Computed values

| Crystal | Symmetry | System | Functional | Remark | Result |
|---|---|---|---|---|---|
| RbMgCrF6 | P312 | - | PBEsol+U | - | maximum local spin moment 2.817 Bohr magnetons |
| Y2MnS4 | Cmc21 | - | r²SCAN+rVV10 | not the ground state | maximum local spin moment 4.470 Bohr magnetons |
| NdAsO4 | I41/a | - | r²SCAN+SOC | - | maximum local spin moment 2.663 Bohr magnetons; max. abs. orbital moment on a single atom 0.565 Bohr magnetons |
| SSe7Sn3V | Pm, no. 6 | sheet, 1-layer-thick film | HSE06+D3(BJ) | - | maximum local spin moment 1.493 Bohr magnetons |
| rock-salt SrS | Fm-3m | neutral H interstitial, 32-atom cell | DFT (r2SCAN) | doubtful | maximum local spin moment 0.491 Bohr magnetons |
| CsSnGaF6 | P1 | neutral F vacancy (site 2 of 6), 27-atom cell | DFT (PBEsol) | doubtful: differences from other cells or methods may come from unequal k-meshes, smearings or other settings | maximum local spin moment 0.182 Bohr magnetons |
| AgEuFSe | P4/nmm, no. 129 | - | HISS | - | maximum local spin moment 6.854 Bohr magnetons |
| MnPt3O8 | R-3m | sheet, 2 layers | hybrid DFT (HSE06) | not the ground state | maximum local spin moment 2.924 Bohr magnetons |